{"formula": "CoMnN₂Sr", "sg": "Cmcm", "xc": "r²SCAN", "volume [Å³/atom]": 13.8}
{"formula": "Co₁₀Ge₃Si₃", "sg": "P-62m", "xc": "r²SCAN", "volume [Å³/atom]": 11.5}
{"formula": "Ag₁₂Au₁₇", "sg": "I-43m", "xc": "r²SCAN", "volume [Å³/atom]": 17.8}
{"formula": "Si₈Sr", "sg": "R-3m", "xc": "r²SCAN", "volume [Å³/atom]": 21.6}
{"formula": "Sb₂Sc", "sg": "P4/nmm", "xc": "r2SCAN+rVV10", "volume [Å³/atom]": 24.6}
{"formula": "C₂Hf₂NTa", "sg": "P-3m1", "xc": "r²SCAN", "volume [Å³/atom]": 11.7}
{"formula": "O₇SrTe₂Zn₂", "sg": "C2", "xc": "r²SCAN", "volume [Å³/atom]": 17.0}
{"formula": "LiBe2AlO4", "sg": "P3m1", "xc": "r²SCAN", "volume [Å³/atom]": 7.4}